Simulation summary

HSE06 run on baddeleyite-type HfO2, Ti–Ba complex (Ti(Hf)–Ba(Hf)) (remark: shallow levels aren't counted) finished: lowest stable charge = -3 e